Computed values

With rev-vdW-DF2//r2SCAN+rVV10, we obtain for the reaction O-H* + MoO2Cl2 → O-MoO2Cl* + HCl at a full inhibitor layer of (dimethylamino)trimethylsilane (bound by SiMe3(NMe2) + H* → SiC3H9* + C2H7N; 3.1 per nm²) on HfO2(-111) (monoclinic, hydroxylated, terminal OH 2.3/nm², bridging OH 2.3/nm²) (supercell area of 1.31 nm²) (remark: not checked against measurements; from a constrained structure, not a true saddle; the products lie above the transition state) an energy of the transition state with respect to the separated reactants of 1.19 eV and an ETS(inhibited) − ETS(uninhibited), each at its best site of 2.73 eV.
Calculations on the reaction [C4H9S]* + AlHMe2 → Me* + [C4H9S]AlHMe (AlHMe2 = hydridodimethylaluminium) at a full inhibitor layer of butanethiol (bound by BuSH → C4H9S* + ½ H2; 5.6 per nm²) on pristine TiN(100) (10 Pa gas pressure, 1.78 nm² cell) with transition-state theory on optB88-vdW//r2SCAN+rVV10 (remark: not checked against measurements; from a constrained structure, not a true saddle; its electronic state is in doubt; other bonds change too; the reference layer relaxed to a lower form; the top may be a constrained point on the way into the layer; with estimated vibrations) yield an Arrhenius activation energy Ea with the adsorbed state as initial state, T = 250 °C of 1.29 eV and a log10(k/s⁻¹) from the adsorbed state at 250 °C of -0.4.